Calculated properties

According to r²SCAN, the Cu₄S₃(0001) surface [#166] has a vacuum work function of 5.37 eV.
At the r²SCAN level, In₃Pd₃RhZn [#129] shows a cell volume per atom of 16.3 Å³ per atom.